Simulation summary

compound	case	theory	remark	result
clean Pt(111)	one impact of a neutral 6.8 eV Xe atom, projectile launched 45° from the normal, aimed to miss one top-layer platinum atom by 1.63 Å and another by 1.95 Å, 0 K substrate, depths taken from the highest host atom, negative above it	r²SCAN molecular dynamics	one trajectory, not a mean	kinetic energy of the projectile at t = 1.3 fs 6.85 eV; kinetic energy of the projectile at t = 24 fs 6.90 eV; kinetic energy of the projectile at t = 44.4 fs 6.93 eV; kinetic energy of the projectile at t = 64.8 fs 6.85 eV; kinetic energy of the projectile at t = 85.5 fs 6.44 eV; kinetic energy of the projectile at t = 107.2 fs 5.41 eV
bare W(110)	one impact of a neutral 25 eV F atom, incident along the normal, aimed at a point 0.1 Å from the highest W atom, on a line that passes 0.10 Å from W at the top and 1.48 Å from W 2.1 Å below the top, slab at 0 K, depths below the host's highest atom, negative above it	r²SCAN molecular dynamics	the pseudopotentials make the closest collision's repulsion too high; one trajectory, not a mean	kinetic energy of the projectile at t = 23.2 fs 20.22 eV
monoclinic-phase HfO2(-111) without adsorbates	one impact of a neutral 50 eV Ne atom, incident along the normal, aimed at a point 0.1 Å from the highest Hf atom, on a line that passes 1.69 Å from O at the top and 0.10 Å from Hf 0.9 Å below the top, slab at 0 K, depths below the host's highest atom, negative above it	r²SCAN molecular dynamics	the pseudopotentials make the closest collision's repulsion too high; one trajectory, not a mean	kinetic energy of the projectile at t = 0.6 fs 50.01 eV; kinetic energy of the projectile at t = 3.6 fs 50.00 eV; kinetic energy of the projectile at t = 6.5 fs 49.87 eV; kinetic energy of the projectile at t = 9.5 fs 48.43 eV; kinetic energy of the projectile at t = 12.7 fs 29.28 eV; kinetic energy of the projectile at t = 14.7 fs 0.62 eV
bare Si(100)-p(2×2) surface with asymmetric dimers	one impact of a neutral 15 eV Ar atom, normal incidence, aimed 0.1 Å from the topmost Si atom, impact parameters 0.10 Å to top-layer Si and 1.82 Å to Si lying 1.4 Å below the top, slab temperature 0 K, depth measured from the topmost host atom (negative above it)	r²SCAN molecular dynamics	one trajectory, not a mean	kinetic energy of the projectile at t = 74.3 fs 0.28 eV; kinetic energy of the projectile at t = 114.9 fs 0.24 eV; kinetic energy of the projectile at t = 198.9 fs 0.54 eV; kinetic energy of the projectile at t = 267.9 fs 0.78 eV; kinetic energy of the projectile at t = 366.9 fs 0.82 eV; kinetic energy of the projectile at t = 432.9 fs 0.80 eV